DFT results

We ran revTPSS on the (11-20) surface of PbSnSe2 [R-3m] (8.5 Å film) (remark: doubtful: it includes the strain energy of another functional's geometry) and found that its γ_surf is 0.3 J m⁻². We ran GGA-PBEsol on the CdZn4S4Se(11-20) surface [R3m] (5.8 Å thick film) and found that its γ_surf is 0.5 J m⁻².